Relaxed structures from a DFT study of these cases:
- interstitial N in AuAl (P21/m)
- interstitial N next to a vacancy of Al in AuAl (P21/m)
- the rearranged defect that replaces one Au with N in AuAl (P21/m)
- the rearranged defect that began as N on Au's site in AuAl (P21/m)
- N at a vacancy of Au near Au on Al's site in AuAl (P21/m)

They can include metastable forms and reference structures, such as a clean host or a free molecule. Learned potentials proposed many of the starting structures, and made any amorphous part.

A periodic cell (Al120Au119N), relaxed in r2SCAN:
240
Lattice="-5.8495 10.2845 -12.6805 5.8495 10.2845 12.6805 12.8921 10.2845 -6.3193" pbc="T T T"
Au 1.788 16.328 -15.875
Au 5.765 17.987 -15.828
Au 8.123 19.718 -15.792
Al 3.403 17.971 -14.686
Al 6.371 16.28 -13.792
Al 6.354 19.702 -13.78
Au 2.446 16.28 -12.768
Au 8.769 16.28 -12.758
Au 8.777 19.698 -12.783
Au 8.772 23.189 -12.739
Au -1.485 14.578 -12.563
Au 4.839 14.568 -12.565
Au 4.852 17.981 -12.518
Al 0.929 14.561 -11.54
Al 7.248 14.557 -11.534
Al 7.27 17.999 -11.501
Al 7.284 21.431 -11.527
Al 3.897 12.848 -10.632
Al -2.415 12.853 -10.638
Al 3.938 16.272 -10.61
Al 10.248 16.264 -10.588
Al 3.908 19.709 -10.637
Al 10.231 19.717 -10.625
Al 10.254 23.184 -10.571
Au -0.834 11.138 -9.52
Au 5.502 11.13 -9.513
Au 1.528 12.855 -9.481
Au 7.853 12.856 -9.482
Au 5.498 14.54 -9.501
Au -0.828 14.576 -9.537
Au 1.553 16.29 -9.5
Au 7.869 16.26 -9.469
Au 5.508 18.01 -9.502
Au 7.878 19.739 -9.464
Au 5.501 21.415 -9.515
Au 7.872 23.142 -9.468
Al -3.189 7.7 -8.386
Al -3.195 11.16 -8.362
Al 3.112 11.156 -8.362
Al 3.133 14.557 -8.383
Al 3.137 17.998 -8.37
Al 9.447 17.996 -8.373
Al 9.391 24.97 -8.384
Al 9.437 14.538 -8.335
Al 9.469 21.443 -8.35
Al -0.252 9.432 -7.462
Al 5.874 9.39 -7.525
Al -0.24 12.896 -7.466
Al -0.196 16.264 -7.478
Al 6.117 16.272 -7.461
Al 6.124 19.716 -7.455
Al 6.117 23.163 -7.471
Al 6.152 12.785 -7.433
Au 2.159 9.423 -6.452
Au 2.23 16.249 -6.467
Au 8.532 23.202 -6.453
Au 8.533 12.724 -6.417
Au 2.169 12.9 -6.443
Au 8.53 16.279 -6.43
Au 2.228 19.723 -6.444
Au 8.536 19.701 -6.441
N 7.3 9.284 -6.324
Au 4.462 7.604 -6.189
Au -1.732 7.686 -6.216
Au 10.841 10.958 -6.241
Au -1.738 11.176 -6.205
Au 4.539 11.191 -6.198
Au 4.635 14.525 -6.23
Au -1.733 14.611 -6.176
Au 10.914 14.563 -6.201
Au 4.608 17.997 -6.213
Au 10.927 17.973 -6.213
Au 4.617 21.439 -6.22
Au 10.921 21.461 -6.198
Au 10.92 24.879 -6.246
Au 10.902 28.368 -6.165
Al 7.111 10.852 -5.307
Al 0.682 7.693 -5.199
Al 6.908 7.809 -5.219
Al 13.292 11.084 -5.201
Al 0.684 11.16 -5.207
Al 7.057 14.522 -5.21
Al 0.67 14.593 -5.171
Al 13.334 14.558 -5.191
Al 0.751 17.972 -5.212
Al 7.02 17.989 -5.186
Al 13.333 18.003 -5.182
Al 13.338 21.434 -5.185
Al 7.043 21.455 -5.212
Al 7.014 24.879 -5.185
Al 13.334 24.861 -5.205
Al 13.361 28.285 -5.172
Al 3.634 5.971 -4.258
Al 3.657 9.416 -4.317
Al 10 9.421 -4.251
Al 10.026 12.784 -4.321
Al 3.676 12.852 -4.284
Al 3.705 16.25 -4.304
Al 10.011 16.269 -4.268
Al 3.719 19.723 -4.291
Al 10.001 19.712 -4.295
Al 10.004 23.169 -4.287
Al 10.016 26.605 -4.325
Au 5.307 11.106 -3.265
Au -1.084 4.246 -3.153
Au -1.071 7.735 -3.188
Au 5.244 7.722 -3.174
Au -1.066 11.135 -3.192
Au 7.661 12.842 -3.164
Au 5.295 14.538 -3.198
Au 11.588 14.534 -3.179
Au -1.093 14.653 -3.159
Au -0.939 17.947 -3.231
Au 5.274 17.98 -3.18
Au 11.581 18.002 -3.172
Au 1.358 19.747 -3.177
Au 7.63 19.725 -3.154
Au 11.581 21.429 -3.182
Au 5.279 21.462 -3.198
Au 11.587 24.88 -3.187
Au 1.278 5.988 -3.14
Au 1.304 9.443 -3.146
Au 7.693 9.429 -3.091
Au 11.611 11.137 -3.142
Au 1.306 12.851 -3.147
Au 13.968 12.853 -3.142
Au 1.365 16.229 -3.131
Au 7.642 16.266 -3.139
Au 13.962 16.283 -3.141
Au 13.943 19.706 -3.12
Au 13.956 23.138 -3.137
Au 7.641 23.151 -3.139
Au 13.973 26.557 -3.132
Al 2.934 11.138 -2.053
Al 2.899 17.997 -2.06
Al 9.211 24.894 -2.054
Al 2.876 4.281 -2.014
Al 2.866 7.713 -2.038
Al 9.253 11.17 -2.003
Al 2.935 14.532 -2.033
Al 9.229 14.538 -2.033
Al 9.211 18.002 -2.044
Al 2.927 21.443 -2.037
Al 9.224 21.429 -2.04
Al 5.893 12.811 -1.163
Al -0.456 12.871 -1.162
Al -0.45 19.644 -1.214
Al -0.508 2.493 -1.098
Al -0.453 5.988 -1.14
Al 5.897 6.01 -1.144
Al -0.468 9.437 -1.127
Al 5.873 9.446 -1.145
Al 12.233 12.876 -1.098
Al 5.869 16.267 -1.135
Al 12.205 16.269 -1.136
Al -0.479 16.372 -1.121
Al 5.877 19.724 -1.146
Al 12.206 19.714 -1.111
Al 5.871 23.135 -1.127
Al 12.193 23.136 -1.138
Au 1.938 2.536 -0.097
Au 1.959 6 -0.097
Au 1.954 9.432 -0.115
Au 8.298 9.43 -0.124
Au 8.298 12.847 -0.079
Au 1.96 12.85 -0.119
Au 1.966 16.281 -0.131
Au 8.289 16.284 -0.119
Au 14.63 16.261 -0.124
Au 1.955 19.706 -0.139
Au 8.287 19.708 -0.119
Au 8.29 23.145 -0.121
Au 14.612 23.128 -0.122
Au 14.616 19.716 -0.014
Au 4.366 7.717 0.107
Au 4.362 11.136 0.128
Au 4.376 14.539 0.122
Au 10.699 14.574 0.142
Au 4.363 18.008 0.106
Au 10.686 17.989 0.117
Au 4.362 21.415 0.135
Au 10.681 21.425 0.128
Au 10.716 11.16 0.156
Al 6.772 7.72 1.139
Al 6.783 14.569 1.132
Al 13.095 17.941 1.122
Al 6.775 18.001 1.14
Al 6.782 21.426 1.145
Al 6.772 11.128 1.15
Al 13.121 14.631 1.231
Al 13.084 21.456 1.155
Al 3.44 6.013 2.048
Al 3.416 9.417 2.049
Al 3.437 16.283 2.026
Al 3.42 19.712 2.045
Al 9.735 19.726 2.048
Al 16.066 23.13 2.046
Al 3.425 12.837 2.05
Al 9.779 12.864 2.072
Al 9.747 16.282 2.051
Al 16.012 16.411 2.141
Al 16.176 19.613 2.122
Au 5.019 14.559 3.134
Au 5.018 18.001 3.148
Au 11.324 18.028 3.143
Au 13.813 19.637 3.097
Au 5.018 7.72 3.167
Au 7.396 9.42 3.19
Au 5.009 11.124 3.168
Au 7.391 12.844 3.183
Au 11.344 14.589 3.191
Au 7.376 16.28 3.188
Au 7.381 19.721 3.21
Au 13.71 16.456 3.267
Al 15.316 21.434 4.241
Al 2.67 4.279 4.294
Al 2.643 7.728 4.325
Al 2.637 11.117 4.319
Al 8.986 11.136 4.303
Al 2.663 14.565 4.292
Al 8.966 14.573 4.304
Al 8.948 17.986 4.301
Al 5.663 9.416 5.218
Al 5.622 12.851 5.198
Al 5.608 16.253 5.197
Al 11.943 16.307 5.232
Al 14.643 18.967 5.427
Au 8.046 12.856 6.212
Au 7.983 16.209 6.241
Au 14.353 16.374 6.242
Au 4.15 7.698 6.453
Au 4.131 11.111 6.459
Au 4.103 14.554 6.469
Au 10.443 14.572 6.476
Al 6.549 11.156 7.472
Al 6.499 14.52 7.503
Al 9.505 12.871 8.385
Au 4.797 11.156 9.469
Au 11.11 14.575 9.514
Au 7.153 12.855 9.565

A periodic cell (Al120Au119N), relaxed in r2SCAN:
240
Lattice="-5.8495 10.2845 -12.6805 5.8495 10.2845 12.6805 12.8921 10.2845 -6.3193" pbc="T T T"
Al 7.509 21.41 -17.876
Au 1.787 16.285 -15.807
Au 5.761 17.938 -15.833
Au 8.104 19.719 -15.819
Al 3.382 17.992 -14.715
Al 6.357 16.253 -13.751
Al 6.362 19.722 -13.817
Au 2.449 16.29 -12.8
Au 8.772 16.296 -12.75
Au 8.774 19.69 -12.787
Au 8.772 23.165 -12.774
Au 4.848 18.017 -12.558
Au 4.851 14.509 -12.548
Al 7.284 14.486 -11.546
Al 0.912 14.61 -11.534
Al 7.252 18.002 -11.516
Al 7.273 21.426 -11.536
Al 3.92 16.267 -10.657
Al -2.407 12.847 -10.639
Al 3.943 12.813 -10.613
Al 10.248 16.277 -10.603
Al 3.924 19.71 -10.617
Al 10.229 19.716 -10.624
Al 10.242 23.153 -10.61
Al 10.175 26.616 -10.599
Au 7.881 12.752 -9.56
Au -0.824 11.121 -9.543
Au 5.503 11.059 -9.51
Au 1.537 12.859 -9.515
Au -0.828 14.576 -9.526
Au 5.518 14.566 -9.531
Au 1.548 16.292 -9.493
Au 7.876 16.251 -9.48
Au 5.505 17.968 -9.522
Au 7.866 19.723 -9.481
Au 5.499 21.449 -9.523
Au 7.868 23.138 -9.465
Al -3.209 7.706 -8.388
Al -3.185 11.133 -8.377
Al 3.104 11.138 -8.395
Al 9.43 14.522 -8.382
Al 3.138 14.558 -8.403
Al 3.146 17.992 -8.379
Al 9.444 17.988 -8.377
Al 9.461 21.433 -8.366
Al 9.416 24.883 -8.376
Al -0.215 9.434 -7.471
Al 6.139 12.807 -7.546
Al -0.217 12.852 -7.491
Al -0.202 16.29 -7.484
Al 6.118 16.269 -7.46
Al 6.109 19.708 -7.486
Al 6.162 9.414 -7.445
Al 6.104 23.138 -7.445
Au 2.195 9.434 -6.461
Au 8.548 12.781 -6.521
Au 2.188 12.855 -6.464
Au 2.222 16.265 -6.478
Au 8.526 19.708 -6.465
Au 8.527 16.277 -6.43
Au 2.205 19.68 -6.425
Au 8.516 23.135 -6.426
Au 4.622 14.519 -6.251
Au 10.901 28.342 -6.315
Au -1.717 7.71 -6.228
Au 4.583 7.729 -6.186
Au 8.453 9.416 -6.245
Au -1.729 11.149 -6.22
Au 10.933 11.092 -6.2
Au 4.592 11.15 -6.247
Au -1.713 14.575 -6.228
Au 10.921 14.568 -6.222
Au 4.608 17.995 -6.214
Au 10.917 17.99 -6.211
Au 4.598 21.404 -6.206
Au 10.919 21.441 -6.202
Au 10.903 24.846 -6.216
Al 6.968 7.645 -5.158
Al 0.694 7.717 -5.201
Al 0.686 11.145 -5.201
Al 6.97 11.212 -5.173
Al 7.042 14.496 -5.242
Al 0.685 14.572 -5.211
Al 13.342 14.563 -5.185
Al 0.711 17.94 -5.17
Al 7.019 17.998 -5.193
Al 13.317 18.034 -5.164
Al 7.015 21.409 -5.191
Al 13.326 21.407 -5.156
Al 7.029 24.911 -5.231
Al 13.321 24.852 -5.177
Al 13.307 28.287 -5.191
Al 3.65 6.023 -4.291
Al 3.66 9.449 -4.29
Al 3.66 12.842 -4.304
Al 9.965 12.844 -4.317
Al 3.673 16.237 -4.317
Al 10.021 16.271 -4.278
Al 3.713 19.7 -4.273
Al 9.967 19.712 -4.289
Al 10.001 23.156 -4.27
Al 9.993 26.589 -4.333
Al 10.096 9.405 -4.229
Au -1.072 4.265 -3.187
Au -1.074 7.729 -3.19
Au 7.663 9.432 -3.182
Au -1.07 11.14 -3.19
Au 5.253 11.145 -3.155
Au 11.599 11.193 -3.171
Au 5.269 14.544 -3.213
Au 11.59 14.529 -3.188
Au -1.101 14.614 -3.196
Au 7.635 16.233 -3.169
Au 13.958 16.303 -3.165
Au 5.261 17.943 -3.187
Au 11.558 18.022 -3.152
Au 1.34 19.715 -3.175
Au 11.563 21.413 -3.175
Au 5.265 21.46 -3.187
Au 7.623 23.175 -3.158
Au 11.574 24.87 -3.151
Au 1.293 6.009 -3.138
Au 5.245 7.731 -3.15
Au 1.293 9.436 -3.142
Au 13.972 12.836 -3.133
Au 1.293 12.882 -3.149
Au 7.633 12.863 -3.117
Au 1.335 16.205 -3.13
Au -1.013 17.908 -3.148
Au 7.601 19.708 -3.143
Au 13.935 19.689 -3.059
Au 13.941 23.142 -3.136
Au 13.96 26.534 -3.108
Al 2.882 17.963 -2.062
Al 9.174 17.964 -2.059
Al 2.897 21.447 -2.053
Al 2.932 4.339 -2.024
Al 2.871 7.724 -2.025
Al 2.873 11.157 -2.035
Al 9.234 11.152 -2.029
Al 2.94 14.534 -2.007
Al 9.239 14.57 -2.012
Al 9.172 21.446 -2.039
Al 9.225 24.854 -2.022
Al 12.203 16.246 -1.172
Al 5.826 19.69 -1.153
Al -0.441 2.569 -1.115
Al -0.459 6.004 -1.141
Al 5.87 6.007 -1.125
Al -0.465 9.435 -1.125
Al 5.909 9.441 -1.147
Al -0.458 12.861 -1.147
Al 5.871 12.876 -1.108
Al 12.208 12.869 -1.095
Al 5.883 16.236 -1.133
Al -0.461 16.265 -1.107
Al 12.243 23.047 -1.067
Al 5.854 23.171 -1.137
Al 12.186 19.818 -1.034
Au 14.641 16.216 -0.16
Au 8.241 19.668 -0.162
Au 1.971 2.578 -0.117
Au 1.95 6.024 -0.088
Au 1.952 9.441 -0.111
Au 8.305 9.439 -0.115
Au 1.952 12.841 -0.085
Au 8.294 12.855 -0.1
Au 1.944 16.28 -0.103
Au 8.287 16.272 -0.066
Au 1.965 19.688 -0.137
Au 14.634 23.067 -0.098
Au 8.243 23.179 -0.082
Au 14.557 19.766 -0.022
Au 4.351 4.309 0.144
Au 4.37 7.745 0.117
Au 4.369 11.133 0.119
Au 10.702 11.131 0.137
Au 4.344 17.959 0.107
Au 10.679 17.977 0.061
Au 4.356 21.425 0.11
Au 10.591 21.459 0.104
Au 4.357 14.565 0.175
Au 10.693 14.587 0.156
Al 13.094 17.873 1.031
Al 6.787 7.727 1.14
Al 6.743 17.991 1.127
Al 6.778 21.4 1.12
Al 6.775 11.137 1.155
Al 6.783 14.563 1.176
Al 13.11 14.583 1.184
Al 3.424 19.698 2.028
Al 9.724 19.744 1.97
Al 16.342 19.731 2.039
Al 16.085 23.123 2.043
Al 3.448 6.033 2.053
Al 3.402 9.431 2.055
Al 3.433 12.837 2.076
Al 9.757 12.863 2.053
Al 3.415 16.274 2.067
Al 9.854 16.365 2.076
Al 13.491 20.352 2.277
Au 11.473 18.218 3.081
Au 5.025 7.742 3.158
Au 7.405 9.428 3.204
Au 5.011 11.117 3.182
Au 7.39 12.846 3.202
Au 5.021 14.572 3.178
Au 11.36 14.568 3.182
Au 7.431 16.338 3.178
Au 13.707 16.387 3.213
Au 5.012 17.995 3.158
Au 7.393 19.689 3.186
N 14.961 19.844 3.3
Al 2.66 4.274 4.261
Al 2.66 7.721 4.337
Al 2.63 11.124 4.32
Al 8.988 11.134 4.318
Al 8.981 14.593 4.276
Al 9.074 18.047 4.278
Al 15.139 18.259 4.263
Al 15.395 21.366 4.289
Al 2.635 14.544 4.357
Al 11.939 16.382 5.15
Al 5.648 9.394 5.234
Al 5.649 12.876 5.216
Al 5.658 16.298 5.191
Au 8.081 12.881 6.206
Au 8.06 16.305 6.201
Au 14.375 16.332 6.184
Au 4.143 11.141 6.446
Au 10.466 14.621 6.433
Au 4.122 7.683 6.49
Au 4.152 14.601 6.476
Al 6.588 11.172 7.457
Al 6.571 14.59 7.481
Al 9.546 12.897 8.363
Au 4.911 11.269 9.479
Au 7.223 12.938 9.54
Au 11.12 14.606 9.473
Al 5.425 9.452 11.48

A periodic cell (Al119Au120N), relaxed in r2SCAN:
240
Lattice="-5.8495 10.2845 -12.6805 5.8495 10.2845 12.6805 12.8921 10.2845 -6.3193" pbc="T T T"
Au 8.153 19.697 -15.872
Au 1.753 16.247 -15.797
Au 5.716 17.984 -15.838
Al 3.331 17.98 -14.708
Al 6.382 19.69 -13.854
Al 6.355 16.269 -13.797
Au 8.765 16.293 -12.778
Au 8.783 19.687 -12.814
Au 8.765 23.138 -12.791
Au 2.416 16.3 -12.74
Au -1.521 14.54 -12.563
Au 4.839 18.004 -12.566
Au 4.837 14.586 -12.49
Al 7.258 21.393 -11.563
Al 0.903 14.55 -11.543
Al 7.264 14.576 -11.493
Al 7.243 18.009 -11.528
Al -2.45 12.799 -10.722
Al 10.173 26.539 -10.662
Al 3.903 12.862 -10.605
Al 3.913 16.31 -10.595
Al 10.221 16.282 -10.618
Al 3.874 19.703 -10.633
Al 10.249 19.718 -10.632
Al 10.259 23.155 -10.649
Al -2.231 9.453 -10.533
Au 5.498 11.13 -9.507
Au -0.794 11.236 -9.471
Au 7.892 12.806 -9.459
Au 1.561 12.9 -9.463
Au -0.85 14.528 -9.525
Au 5.494 14.576 -9.492
Au 1.522 16.283 -9.503
Au 7.853 16.305 -9.472
Au 5.486 18.032 -9.494
Au 7.883 19.718 -9.481
Au 5.5 21.381 -9.531
Au 7.867 23.101 -9.517
Al -3.172 7.69 -8.392
Al 3.114 11.141 -8.381
Al -3.202 11.156 -8.389
Al 9.436 14.573 -8.379
Al 9.465 18.012 -8.37
Al 9.477 21.427 -8.376
Al 9.422 24.853 -8.417
Al 3.105 14.62 -8.308
Al 3.117 18.005 -8.348
Al -0.199 9.41 -7.48
Al 6.113 9.407 -7.473
Al 6.091 12.858 -7.473
Al 6.123 23.112 -7.489
Al -0.193 12.892 -7.425
Al 6.093 16.312 -7.45
Al -0.17 16.352 -7.44
Al 6.122 19.748 -7.438
Au 8.509 9.417 -6.466
Au 8.475 12.89 -6.459
Au 8.529 16.3 -6.464
Au 8.556 23.165 -6.487
Au 2.203 9.448 -6.443
Au 2.211 12.846 -6.428
Au 2.198 16.4 -6.399
Au 2.153 19.691 -6.433
Au 8.542 19.723 -6.428
Au -1.726 14.614 -6.253
Au 10.955 24.943 -6.291
Au -1.709 7.711 -6.218
Au 4.586 7.712 -6.199
Au -1.718 11.131 -6.245
Au 4.602 11.131 -6.223
Au 4.601 14.576 -6.194
Au 10.913 14.56 -6.215
Au 10.932 18.015 -6.211
Au 4.599 18.051 -6.173
Au 10.937 21.422 -6.216
Au 4.6 21.453 -6.165
Au 10.808 11.22 -6.107
Au 10.758 28.126 -6.079
Al 13.35 24.954 -5.254
Al 0.711 7.698 -5.204
Al 7.012 7.693 -5.193
Al 0.687 11.147 -5.182
Al 7.014 11.132 -5.198
Al 13.238 11.125 -5.236
Al 13.361 14.484 -5.238
Al 0.695 14.634 -5.235
Al 7.017 14.594 -5.188
Al 7.041 17.994 -5.195
Al 13.345 18.005 -5.191
Al 13.346 21.43 -5.193
Al 7.074 21.474 -5.185
Al 6.985 24.824 -5.205
Al 13.233 28.286 -5.23
Al 3.673 5.968 -4.287
Al 3.669 9.426 -4.28
Al 9.958 9.405 -4.292
Al 3.68 12.865 -4.283
Al 9.959 12.866 -4.27
Al 3.709 16.292 -4.281
Al 10.006 16.261 -4.305
Al 1.137 18.709 -4.32
Al 10.059 19.717 -4.271
Al 10.025 23.205 -4.339
Al 9.933 26.508 -4.259
Al 3.847 19.798 -4.225
Au -1.08 17.923 -3.389
Au -1.082 4.293 -3.173
Au -1.066 7.698 -3.202
Au 5.25 7.698 -3.18
Au 1.303 9.414 -3.158
Au 5.247 11.138 -3.177
Au 11.568 11.115 -3.166
Au -1.056 11.16 -3.195
Au 13.947 12.828 -3.171
Au 1.302 12.919 -3.154
Au 11.594 14.546 -3.204
Au -1.081 14.596 -3.184
Au 5.273 14.569 -3.166
Au 13.954 16.248 -3.162
Au 1.338 16.276 -3.221
Au 5.353 17.938 -3.175
Au 11.602 17.955 -3.18
Au 7.701 19.69 -3.164
Au 5.403 21.507 -3.183
Au 11.593 21.49 -3.185
Au 13.966 23.191 -3.164
Au 11.611 24.875 -3.199
Au 1.301 5.979 -3.135
Au 7.603 9.419 -3.137
Au 7.619 12.842 -3.129
Au 7.679 16.235 -3.129
N 2.385 19.492 -3.124
Au 13.923 19.718 -3.138
Au 7.698 23.237 -3.138
Au 13.959 26.579 -3.148
Al 2.86 11.167 -2.052
Al 2.959 18.07 -2.052
Al 1.563 20.803 -2.107
Al 9.222 21.465 -2.066
Al 2.866 4.231 -2.04
Al 2.883 7.692 -2.044
Al 9.194 11.124 -2.026
Al 9.242 14.531 -2.014
Al 2.902 14.591 -2.022
Al 9.245 17.976 -2.032
Al 9.274 24.888 -1.978
Al -0.535 2.514 -1.185
Al -0.45 9.426 -1.162
Al -0.448 16.475 -1.246
Al 5.882 19.74 -1.206
Al -0.458 5.994 -1.125
Al 5.849 5.977 -1.123
Al 5.85 9.417 -1.125
Al 12.201 12.843 -1.142
Al -0.453 12.881 -1.136
Al 5.873 12.851 -1.118
Al 12.163 16.25 -1.138
Al 5.9 16.282 -1.113
Au -0.443 19.551 -1.127
Al 12.169 19.737 -1.139
Al 5.867 23.14 -1.137
Al 12.201 23.188 -1.122
Au 1.933 2.443 -0.229
Au 1.964 16.391 -0.195
Au 1.952 5.983 -0.098
Au 1.958 9.429 -0.137
Au 8.27 9.411 -0.112
Au 8.279 12.823 -0.075
Au 1.957 12.878 -0.096
Au 14.562 16.23 -0.136
Au 8.312 16.278 -0.107
Au 8.281 19.753 -0.135
Au 14.576 19.763 -0.116
Au 8.27 23.128 -0.1
Au 14.603 23.153 -0.084
Au 4.359 21.412 -0.004
Au 4.341 7.7 0.117
Au 4.344 11.147 0.11
Au 10.696 11.106 0.105
Au 10.679 14.53 0.146
Au 4.364 14.58 0.128
Au 4.404 18.03 0.107
Au 10.691 18.01 0.128
Au 10.675 21.459 0.118
Au 2.043 19.715 0.208
Al 6.792 14.58 1.144
Al 6.806 18.016 1.124
Al 13.121 18.003 1.123
Al 6.732 21.427 1.148
Al 6.742 7.741 1.169
Al 6.745 11.101 1.158
Al 13.087 14.549 1.16
Al 13.078 21.443 1.158
Al 3.399 9.425 2.037
Al 3.401 16.299 1.996
Al 9.744 19.731 2.035
Al 16.124 19.696 1.996
Al 3.444 5.979 2.051
Al 9.78 12.812 2.058
Al 3.454 12.868 2.051
Al 9.778 16.288 2.051
Al 16.109 23.111 2.07
Au 5.027 14.611 3.137
Au 11.35 18.03 3.141
Au 4.996 7.725 3.163
Au 4.991 11.117 3.168
Au 7.393 12.829 3.155
Au 11.35 14.555 3.159
Au 7.425 16.294 3.199
Au 13.696 16.32 3.208
Au 5.054 17.912 3.166
Au 7.384 19.698 3.191
Au 13.766 19.699 3.199
Au 7.374 9.446 3.255
Al 2.642 4.249 4.266
Al 2.594 7.705 4.279
Al 9.001 11.139 4.338
Al 2.604 11.166 4.265
Al 2.663 14.59 4.298
Al 8.989 14.559 4.275
Al 8.996 18.011 4.317
Al 15.395 17.991 4.305
Al 15.402 21.378 4.312
Al 5.638 12.893 5.153
Al 5.648 16.257 5.232
Al 11.903 16.269 5.205
Al 5.612 9.345 5.279
Au 8.061 12.905 6.186
Au 14.291 16.223 6.206
Au 8.06 16.25 6.229
Au 4.024 7.675 6.394
Au 4.104 11.171 6.382
Au 10.441 14.516 6.473
Au 4.115 14.556 6.475
Al 6.512 11.228 7.363
Al 6.531 14.564 7.495
Al 9.464 12.761 8.464
Au 4.842 11.088 9.408
Au 7.137 12.815 9.502
Au 11.08 14.518 9.491
